[ωB97M-V/SMD//B3LYP-D4] the first transition state in the aqueous cleavage of the Si-H bond of Si(SiH3)2(OH)-H (a cluster model of silicon) by water (helped by NH3), 3 further explicit waters, etchant at 1 mol/L, associative path; at this point: Si-O forms and H transfer: Si-H Wiberg bond order (bond to the leaving group) = 0.92, intrinsic atomic orbital charge on the central Si = 0.67 e, intrinsic atomic orbital charge on the leaving H = -0.14 e, Si-O Wiberg bond order (forming bond) = 0.20